Calculated properties

Calculations on a neutral I vacancy in Ca2CdI6 [P-31m] (27-atom cell, from the pure elements) with LDA (remark: doubtful: it includes the strain energy of another functional's geometry) yield a defect formation energy of 3.38 eV.
Calculations on Mg_Hf^× in Mg2HfO4 [I4_1/amd] (28-atom host supercell, chemical potentials taken from the elemental phases) with MS-B86bl yield a defect formation energy of 7.53 eV.
With LDA, we obtain for a neutral N interstitial in La3ScSn12 [P4/mmm] (32-atom cell, from the pure elements) (remark: doubtful: it includes the strain energy of another functional's geometry) a defect formation energy of -0.44 eV.
Calculations on Ni_Ga^× in CaNi2Ga [P6_3/mmc] (32-atom host supercell, chemical potentials taken from the elemental phases) with revTPSS (remark: doubtful: it includes the strain energy of another functional's geometry) yield a defect formation energy of 1.47 eV.
With r²SCAN+SOC, we obtain for V_Tl^× (site 2 of 3) in Tl2CN2 [P-1] (30-atom host supercell, chemical potentials taken from the elemental phases) a defect formation energy of 1.50 eV.
Calculations on V_Zr^× (site 2 of 5) in ordered Zr3In0.75Ga0.25 [P4/mmm] (32-atom host supercell, chemical potentials taken from the elemental phases) with r²SCAN+SOC (remark: doubtful: it includes the strain energy of another functional's geometry) yield a defect formation energy of 1.48 eV.
With PET-OMat-S (machine-learned potential), we obtain for V_Co^× (site 5 of 6) in Co6NiGe4 [P3m1] (33-atom host supercell, chemical potentials taken from the elemental phases) a defect formation energy of -0.02 eV.
With r2SCAN, we obtain for Ga_Y^× (next to 1 Ga, 12 Ni and 3 Y) in Y3Ni8Ga [Cm] (36-atom host supercell, chemical potentials taken from the elemental phases) a defect formation energy of 0.68 eV.
Calculations on Ga_In^× in In2Ga3As3Sb2 [Cm] (30-atom host supercell, chemical potentials taken from the elemental phases) with LAK (remark: doubtful: it includes the strain energy of another functional's geometry) yield a defect formation energy of -0.27 eV.
With PBEsol, we obtain for Vac_V^× in VW2CN2 [P-6m2] (24-atom host supercell, chemical potentials taken from the elemental phases) a defect formation energy of 2.96 eV.
With PBEsol, we obtain for a neutral Pt-on-Cm antisite in CmPt2 [Fd-3m] (24-atom cell, Cm-rich) a defect formation energy of 3.56 eV.
With PBEsol, we obtain for V_In^× (site 4 of 8) in In8N5As3 [P3m1] (48-atom host supercell, chemical potentials taken from the elemental phases) a defect formation energy of -0.87 eV.